DFT results

| formula | method | Mo-Br distance in the transition state (breaking bond) [Å] | magnitude of the transition state's imaginary frequency (rigid slab) [cm-1] | net Bader charge on the adsorbate in the transition state [e] | zero-point correction to the forward barrier [eV] |
|---|---|---|---|---|---|
| formation of Mo(NH$_2$)Br$_2$* and HBr* from Mo(HBr)(NH$_2$)Br$_2$* on the Mo/N-terminated (001) facet of β-phase Mo$_2$N | rev-vdW-DF2 | 3.40 | 56 | -0.85 | -0.02 |